Computed values

PBEsol predicts that neutral V$_\text{S}$ (site 1 of 2) in Cd$_2$SSe (space group P3m1) (supercell of 32 atoms) has an average outward displacement of the defect's nearest neighbors of -0.285 Å and a maximum displacement of a host atom from its unrelaxed position of 0.762 Å.
PBE gives neutral V$_\text{Si}$ (site 3 of 4) in GeSi$_2$ (space group P$\bar{1}$) (supercell of 24 atoms) an average outward displacement of the defect's nearest neighbors of -0.125 Å and a maximum displacement of a host atom from its unrelaxed position of 0.488 Å.